Simulation summary

At the ωB97M-V/SMD//B3LYP-D4 level, the intermediate state in Mo-O bond cleavage by F⁻(aq) in MoO3 modeled as the cluster MoO2(OH)-OMoO2OH (no further explicit waters, etchant at 1 mol/L, a path on which the metal first binds the new group; at this point: with the bond whole and a new group other than water on the metal) shows a Mo–O(leaving group) Wiberg bond index of 0.85, an IAO-derived charge of the molybdenum center of 1.96 e, a leaving-oxygen IAO charge of -0.82 e and a Wiberg bond order (WBO) of the new molybdenum–fluorine bond of 0.59. At the LC-ωPBE-D3(BJ)/SMD//B3LYP-D4 with no outer waters level, [Ni(C2H8N2)2(H2O)2]²⁺ + C2H8N2 = [Ni(C2H8N2)3]²⁺ + 2 H2O (aqueous) (ligand, in any protonation state: ethylenediamine) (remark: the same calculation in ωB97M-V/SMD missed its lab check; the method's mean absolute error on like measurements is 10.4 log units) shows a log10 of the association constant at 25 °C of 11.8.